First-principles data

Crystal & Symmetry & System & Functional & Result \\
\hline
F|Si2Ge1|H at +1% strain with 20×10¹² holes per cm² & - & - & r²SCAN & Stark shift of the gap -80 meV \\
PbHg(BO$_3$)$_2$ & R$\bar{3}$ & - & r2SCAN+rVV10 & density 7.55 g/cm³; energy above competing phases 35 meV/atom; cohesive energy 5.06 eV/atom \\
(211)-oriented LaY$_3$ surface & Pm$\bar{3}$m & - & GGA-PBE & surface energy 0.98 J/m² \\
LaAlSi$_3$O$_9$ & P$\bar{6}$c2 & - & r²SCAN & volume 12.1 Å³ per atom \\
BaBe$_3$Se$_4$ & C2/m & - & r2SCAN+rVV10 & formation energy -1.22 eV per atom \\
tetragonal Bi2CeO4S & P4/mmm, #123 & - & r2SCAN+U & net magnetic moment 0.00 μB per atom \\
Ac2Pt & R-3m & - & r²SCAN & density 9.11 g/cm³; energy above competing phases 5 meV/atom; cohesive energy 5.14 eV/atom; states at Fermi level 0.88 per eV per atom \\
K2BeO2 & P21/c & (10-1) surface & r2SCAN+rVV10 & surface energy 0.44 J/m² \\
ceria (CeO$_2$) & - & - & DD-r2SCANH with spin-orbit coupling & excess of the least direct gap over the band gap by DD-r2SCANH 0.13 eV \\
Pd/Rh(100) (T = 440 K, F = 0.2 ML/s) & - & - & VASP (PBE) & terrace barrier 0.694 eV; log10 of the islands per cm² 12.35; seed left bare at 1 ML 13.0 %; atoms swapped into the seed 0.0 % \\
CsGe3IrPt (0001) surface & P3m1, #156 & another cut & r2SCAN+rVV10 & surface energy 0.62 J/m² \\
0.5 µm thick InP layer with a doping concentration of 1 × 10¹⁶ cm⁻³ & - & - & GGA-PBEsol & energy above the binaries 0.0 meV per atom \\